{"formula": "melt-quenched amorphous InGaZnO4 (quench rate 3 K/ps)", "case": "Zn atom (bonded to 4 O; 3.17 Å from the defect) at an O vacancy holding one H (charge +1; as H on metal; the missing O was bonded to 1 In, 1 Ga and 2 Zn; nearest metals Zn at 1.7 Å, Zn at 1.8 Å, Ga at 2.1 Å, In at 3.0 Å and Zn at 3.2 Å)", "xc": "r2SCAN meta-GGA", "remark": "such values missed their lab check; a learned potential made the glass; includes a lasting rearrangement of the glass", "quadrupole coupling C_Q of ⁶⁷Zn [MHz]": 19.7, "field-gradient asymmetry η": 0.81}